Calculated properties

HfTiMoNi (P4mm, no. 99), neutral hafnium vacancy defect (Vac_Hf), 32-atom cell, chemical potentials of the pure elements | PET-OMat-S (machine-learned potential) | E_form: 3.55 eV